DFT results

r²SCAN+rVV10 run on TlCu₂I₃ in No. 63 finished: formation energy = -0.35 eV per atom